{"formula": "a free-standing (-101) film of 4 cation layers cut from monoclinic (P21/c) HfO2", "case": "bare", "xc": "HSE06 on r2SCAN+rVV10 geometries", "remark": "not checked against measurements; the film left that phase as it relaxed, and what it became depends on the search; the k-mesh can miss a band edge", "IP (average of both sides) [eV]": 7.42, "electron affinity E_vac − E_C (avg. of both sides) [eV]": 1.69, "theoretical band gap E_g (counting any surface states) [eV]": 5.74}
{"formula": "freestanding ZrO2 membrane with (010) faces and 6 cation layers, derived from the polar oIII polymorph (Pca2_1)", "case": "polar axis c, 1×2 cell, bare", "xc": "r2SCAN+rVV10", "remark": "not checked against measurements; the k-mesh can miss a band edge", "IE (higher-E_vac face) [eV]": 8.08, "ionisation potential referenced to the lower of the two faces' vacuum levels [eV]": 7.37, "electron affinity (EA) at the higher-vacuum-level face [eV]": 3.96, "EA (lower-vacuum-level face) [eV]": 3.26, "theoretical band gap E_g (counting any surface states) [eV]": 4.12}
{"formula": "a free-standing (001) film of 4 cation layers cut from non-polar orthorhombic (Pbcn) Hf0.5Zr0.5O2", "case": "indexed on a 5.0 × 5.7 × 5.2 Å cell, Hf and Zr in alternate planes, bare", "xc": "r2SCAN+rVV10", "remark": "the same calculation in HSE06 missed its lab check; the k-mesh can miss a band edge", "depth of the bulk valence band maximum below the average of the two surface vacuum levels [eV]": 7.51}